DFT results

Zr2TaRu5Si2 (P4/mbm, No. 127) by DFT (r2SCAN) -> mean Bader charge (Zr) 1.74 e, mean Bader charge (Ta) 1.29 e, mean Bader charge (Ru) -1.17 e, mean Bader charge (Si) 0.54 e
Ti3MoIr2 (Cmmm, No. 65) by DFT (r2SCAN) -> shear modulus 107 GPa, Young's modulus 277 GPa, Poisson ratio 0.30, density 11.5 g/cm³, hydrostatic bulk modulus 228 GPa, universal anisotropy index 0.15
ZnIn4 (I4/mmm, No. 139) by DFT (r2SCAN) -> interband ε2 (3 eV) 3.4, interband ε2 (5 eV) 0.76
LaY3Au4 (R-3m, No. 166) by DFT (r2SCAN) -> formation energy -0.88 eV per atom
Ag2Zn2F7 (Fd-3m) by DFT (r2SCAN) -> electrons per atom (filled shells, Ag 4d) 9.6, band centre from the Fermi level (filled shells, Ag 4d) -1.73 eV, electrons per atom (filled shells, Zn 3d) 10, band centre from the Fermi level (filled shells, Zn 3d) -3.37 eV, electrons per atom (filled shells, F 2p) 5.7, band centre from the Fermi level (filled shells, F 2p) -3.54 eV
RhPdPt2 (P4/mmm) by DFT (r2SCAN) -> permittivity at 633 nm (ε1) -23, permittivity at 633 nm (ε2) 26
AgPdF4 (C2/c, No. 15) by DFT (r2SCAN) -> electrons per atom (filled shells, Ag 4d) 9.8, band centre from the valence band top (filled shells, Ag 4d) -1.05 eV, electrons per atom (filled shells, Pd 4d) 8.0, band centre from the valence band top (filled shells, Pd 4d) -3.05 eV, electrons per atom (filled shells, F 2p) 5.6, band centre from the valence band top (filled shells, F 2p) -4.28 eV
SrAu2Bi4 (Cmmm, No. 65) by r2SCAN+rVV10 -> permittivity at 633 nm (ε1) -14, permittivity at 633 nm (ε2) 13
Cs2CeP2S7 (C2, No. 5) by r2SCAN+rVV10 -> volume 29.5 Å³ per atom
In2GaSn3 (C2/m) by DFT (r2SCAN) -> reflectance (450 nm) 90 %, reflectance (550 nm) 90 %, reflectance (633 nm) 90 %, reflectance (650 nm) 90 %
YPd6Zn (P4/mmm) by DFT (r2SCAN) -> electrons per atom (filled shells, Y 4d) 2.0, band centre from the Fermi level (filled shells, Y 4d) -2.70 eV, electrons per atom (filled shells, Pd 4d) 9.4, band centre from the Fermi level (filled shells, Pd 4d) -2.51 eV, electrons per atom (filled shells, Zn 3d) 10, band centre from the Fermi level (filled shells, Zn 3d) -6.84 eV
Fe2Co (P-3m1, No. 164) by DFT (r2SCAN) -> site moments (Co) 2.04 μB
Al2Se3 (Cc, No. 9) by DFT (r2SCAN) -> calculated band gap 2.52 eV [experimental value: band gap = 3.1 eV (α, monoclinic)]
CsCu2CoBr8 (P-1, No. 2) by r2SCAN+U+rVV10 -> site moments (Cu) -0.54 μB, site moments (Co) 2.55 μB
C18H14Cl2N2Zn (P-1, No. 2) by r2SCAN+rVV10 shifted to the HSE06 gap -> onset of direct absorption at 1 per μm 3.77 eV, calculated onset above band gap 0.09 eV, onset of direct absorption at 10 per μm 3.89 eV, direct absorption at 589 nm 0.00 per μm, efficiency of an ideal solar cell 0.5 μm thick by direct absorption 0.4 %
ordered K1.5Na0.5ZrTe3 (C2/m, No. 12) by r2SCAN+rVV10 -> electrons per atom (filled shells, K 3p) 6.0, band centre from the valence band top (filled shells, K 3p) -14.04 eV, electrons per atom (filled shells, Zr 4d) 2.7, electrons per atom (filled shells, Te 5s) 1.8, band centre from the valence band top (filled shells, Te 5s) -10.35 eV, electrons per atom (filled shells, Te 5p) 4.8